First-principles data

When tetragonal CsMg₂F₅ in I4₁md is calculated with DFT-r2SCAN, the total magnetic moment per atom is 0.00 μB per atom.
When triclinic Li₄Fe₅(PO₄)₆ in P1̄ is calculated with DFT-r2SCAN, the total magnetic moment per atom is 0.10 μB per atom.
When hexagonal KHgTl in P6₃/mmc is calculated with DFT-r2SCAN, the total magnetic moment per atom is 0.00 μB per atom.
When Fe2Ge in Pbcm is calculated with DFT-r2SCAN, the total magnetic moment per atom is 1.66 μB per atom.
When KTi3Cl6 in R-3 is calculated with r2SCAN+rVV10 (remark: the magnetic order is undecided), the total magnetic moment per atom is 0.00 μB per atom.
When rhombohedral HgSi₂Cl₆ in R3̄ is calculated with r2SCAN+D4, the total magnetic moment per atom is 0.00 μB per atom.
When rhombohedral RbK₂Ag₃P₂ in R3̄m is calculated with HSEsol, the total magnetic moment per atom is 0.00 μB per atom.
We ran DFT-r2SCAN on RbLi2AlF6 in R-3 and found that its total magnetic moment per atom is 0.00 μB per atom.
We ran DFT-r2SCAN on B2 YAu and found that its total magnetic moment per atom is 0.00 μB per atom.
We ran r2SCAN+rVV10 on tetragonal CaLa₂Os₂Be₂ in I4/mmm and found that its total magnetic moment per atom is 0.00 μB per atom.
We ran DFT-PBEsol on tetragonal YCoSi₃ in I4mm and found that its total magnetic moment per atom is 0.00 μB per atom.
When LuWO4Cl in P-1 is calculated with DFT-r2SCAN, the total magnetic moment per atom is 0.00 μB per atom.